Computed values

According to r2SCAN, NaPdO$_{6}$I (P312, trigonal) has a mean atomic volume of 12.9 Å3/atom.
At the LDA level, Ca$_{2}$H$_{3}$Br(10$\bar{1}$0) (P$\bar{3}$m1, trigonal) (10.0-Å-thick slab) shows an ionisation energy of 3.57 eV.